Task: estimate the transition-state theory on r2SCAN+rVV10 result for the reaction Si-O + HBr → Si-Br + H-O of one molecule with one Si-O bond in methyl-terminated OSG (SiCOH) with Me/Si ≈ 0.33 (Si₃₀C₁₀O₅₅H₃₀ cell) (for a single site chosen for its low-energy product, bond length 1.63 Å, the Si under attack bound to 3 O and 1 C and the departing O to 2 Si at 151° to that bond) (remark: not checked against measurements; the glass is a bond-switching model; rough, as the saddle's unstable mode wasn't resolved; no tunnelling or back reaction).
Answer: log₁₀ A (pre-exponential factor A in s⁻¹, with zero-point correction, 25 °C) 11.2, log10 rate coefficient (s⁻¹, molecule already at the bond, 400 °C) 4.6, log₁₀ of the pseudo-first-order rate constant per bond in s⁻¹, in equilibrium with gas at 1 bar and 400 °C -3.4, log₁₀ A (pre-exponential factor A in s⁻¹, with zero-point correction, 400 °C) 11.7, log10 rate coefficient (s⁻¹, molecule already at the bond, 900 °C) 7.7 and log₁₀ of the pseudo-first-order rate constant per bond in s⁻¹, in equilibrium with gas at 1 bar and 900 °C 0.3

Task: estimate the transition-state theory on r2SCAN+rVV10 result for the reaction Ge-Se + HF → Ge-F + H-Se of one molecule with one Ge-Se bond in amorphous GeSe2 (at one 2.4 Å bond picked for a low product, with the attacked Ge bonded to 4 Se, and the leaving Se to 2 Ge at an angle of 79° to the bond) (remark: not checked against measurements; a learned potential made the glass; the highest of 2 saddles; no tunnelling or back reaction).
Answer: log₁₀ A (pre-exponential factor A in s⁻¹, with zero-point correction, 25 °C) 13.8, log10 rate coefficient (s⁻¹, molecule already at the bond, 400 °C) 3.9, log₁₀ of the pseudo-first-order rate constant per bond in s⁻¹, in equilibrium with gas at 1 bar and 400 °C 0.5, log₁₀ A (pre-exponential factor A in s⁻¹, with zero-point correction, 400 °C) 12.7, log10 rate coefficient (s⁻¹, molecule already at the bond, 900 °C) 7.3 and log₁₀ of the pseudo-first-order rate constant per bond in s⁻¹, in equilibrium with gas at 1 bar and 900 °C 3.0

Q: What does transition-state theory on r2SCAN+rVV10 give for the reaction Ge-Ge + H2O → Ge-OH + H-Ge of one molecule with one Ge-Ge bond in amorphous GeSe (at one 2.59 Å bond picked for a low transition state and for a low product, with the attacked Ge bonded to 2 Se and 1 Ge, and the leaving Ge to 3 Se and 1 Ge at angles of 107°, 116° and 122° to the bond) (remark: not checked against measurements; a learned potential made the glass; the highest of 2 saddles; no tunnelling or back reaction)?
A: The log₁₀ A (pre-exponential factor A in s⁻¹, with zero-point correction, 25 °C) is 12.2, the log10 rate coefficient (s⁻¹, molecule already at the bond, 400 °C) is 8.3, the log₁₀ of the pseudo-first-order rate constant per bond in s⁻¹, in equilibrium with gas at 1 bar and 400 °C is 2.1, the log₁₀ A (pre-exponential factor A in s⁻¹, with zero-point correction, 400 °C) is 11.9, the log10 rate coefficient (s⁻¹, molecule already at the bond, 900 °C) is 9.8 and the log₁₀ of the pseudo-first-order rate constant per bond in s⁻¹, in equilibrium with gas at 1 bar and 900 °C is 3.7.

Task: estimate the transition-state theory on r2SCAN+rVV10 result for the reaction Si-O + HCl → Si-Cl + H-O of one molecule with one Si-O bond in amorphous SiO2 of ordinary density, built by bond switching (at one 1.62 Å bond picked for a low transition state, with the attacked Si bonded to 4 O, and the leaving O to 2 Si at an angle of 122° to the bond) (remark: not checked against measurements; the glass is a bond-switching model; the attacked bond doesn't fully break; no tunnelling or back reaction).
Answer: log₁₀ A (pre-exponential factor A in s⁻¹, with zero-point correction, 25 °C) 13.3, log10 rate coefficient (s⁻¹, molecule already at the bond, 400 °C) 8.3, log₁₀ of the pseudo-first-order rate constant per bond in s⁻¹, in equilibrium with gas at 1 bar and 400 °C 1.8, log₁₀ A (pre-exponential factor A in s⁻¹, with zero-point correction, 400 °C) 12.9, log10 rate coefficient (s⁻¹, molecule already at the bond, 900 °C) 10.1 and log₁₀ of the pseudo-first-order rate constant per bond in s⁻¹, in equilibrium with gas at 1 bar and 900 °C 3.5

Task: estimate the transition-state theory on r2SCAN+rVV10 result for the reaction Si-O + H2S → Si-SH + H-O of one molecule with one Si-O bond in SiO₂ glass with six Si atoms per OH group (represented by Si₃₆O₇₅H₆) (single 1.63 Å bond picked for low TS energy, attacked Si 4-fold coordinated by O, leaving O 2-fold coordinated by Si, bond angle at that O 136°) (remark: not checked against measurements; the glass is a bond-switching model; no tunnelling or back reaction).
Answer: log₁₀ A (pre-exponential factor A in s⁻¹, with zero-point correction, 25 °C) 14.0, log10 rate coefficient (s⁻¹, molecule already at the bond, 400 °C) 3.0, log₁₀ of the pseudo-first-order rate constant per bond in s⁻¹, in equilibrium with gas at 1 bar and 400 °C -2.0, log₁₀ A (pre-exponential factor A in s⁻¹, with zero-point correction, 400 °C) 13.2, log10 rate coefficient (s⁻¹, molecule already at the bond, 900 °C) 7.1 and log₁₀ of the pseudo-first-order rate constant per bond in s⁻¹, in equilibrium with gas at 1 bar and 900 °C 1.3

Task: estimate the transition-state theory on r2SCAN+rVV10 result for the reaction Na-O + NH3 → Na-NH2 + H-O of one molecule with one Na-O bond in amorphous Na₂Si₂O₅ network (one scissile bond of 2.27 Å picked for a low-energy TS, attacked Na centre bearing 4 O, departing O bearing 1 Si and 3 Na at 88°, 120° and 139° to the scissile bond) (remark: not checked against measurements; a learned potential made the glass; other bonds change too; rough, as the saddle's unstable mode wasn't resolved; a higher saddle may lie on the way; no tunnelling or back reaction).
Answer: log₁₀ A (pre-exponential factor A in s⁻¹, with zero-point correction, 25 °C) 13.8, log₁₀ A (pre-exponential factor A in s⁻¹, with zero-point correction, 400 °C) 13.3 and log₁₀ A (pre-exponential factor A in s⁻¹, with zero-point correction, 900 °C) 13.3